| compound | system | theory | Bader charge of Zr (mean over 4 atoms 3.5 Å from the defect's centre) [e] | Bader charge of O (one atom 3.6 Å from the defect's centre) [e] | Bader charge of Zr (one atom 3.9 Å from the defect's centre) [e] |
|---|---|---|---|---|---|
| m-ZrO$_2$ | $\mathrm{Cd_{Zr}}$ center, defect charge of -2 | r2SCAN | 2.65 | -1.30 | 2.63 |